First-principles data

Task: estimate the DFT-PBEsol result for Ca₂H₃NO₆ (P6̄2m).
Answer: ε(0) 10.7

Q: What does DFT-PBEsol give for YLuTa2O8 (P2)?
A: The ε(0) is 17.1.

Task: estimate the DFT-PBE result for InAl₂GaO₆ (R3) (+1% biaxial strain in the (0001) plane).
Answer: ε(0) 14.4

Q: What does DFT-PBEsol give for Ge₃Si₃N₈ (R3)?
A: The ε(0) is 10.6.

Q: What does DFT-PBEsol give for Al₂PAs (R3m) (-1% uniaxial strain along [1-100])?
A: The ε(0) is 11.0.

Q: What does PBE+D3(BJ) give for ZnPb3O4 (P4mm)?
A: The ε(0) is 16.0.

Q: What does DFT-PBEsol give for NaH (Fm3̄m) (+0.5% biaxial strain in the (001) plane)?
A: The ε(0) is 9.8.

When unstrained SiO2 (amorphous, fused quartz) is measured, the static permittivity is 3.78 (at 1 kHz).
Q: What does DFT-PBE give for stishovite (SiO2) (P42/mnm) (+1.2% uniaxial strain along [110])?
A: The ε(0) is 12.3.

Q: What does DFT (LDA) give for BiPS₄ (I4̄) (remark: doubtful)?
A: The ε(0) is 46.4.

Task: estimate the DFT-PBE result for CdZnS₂ (P4̄m2) (on the lattice of CdZnSe2) (remark: doubtful).
Answer: ε(0) 13.7

Task: estimate the DFT-PBE result for Mg2SSe (P-4m2).
Answer: ε(0) 7.0

In the lab, Ti0.5Si0.5O2 (alloy) shows a static permittivity of 23 (sol-gel film calcined at 600 C, 0.5 kHz to 13 MHz, approximate).
Q: What does DFT-PBEsol give for TiSiO₄ (Cmmm) (remark: doubtful)?
A: The ε(0) is 103.1.

Experimentally, CdTe (zincblende, F-43m) has a static permittivity of 10.2 (300 K).
Task: estimate the DFT-PBEsol result for hexagonal CdTe (remark: doubtful).
Answer: ε(0) 11.6

When NaI (Fm-3m) is measured, the static permittivity is 7.28 (NaCl type).
Q: What does DFT-PBEsol give for NaCl-type NaI?
A: The ε(0) is 7.2.

Task: estimate the DFT-PBEsol result for PbSiC₂ (P3m1) (on the lattice of SnSiC2) (remark: doubtful).
Answer: ε(0) 13.7

Experiment gives KNO3 (niter, Pnma) a static permittivity of 5.
Q: What does DFT-PBE give for phase III KNO₃?
A: The ε(0) is 4.9.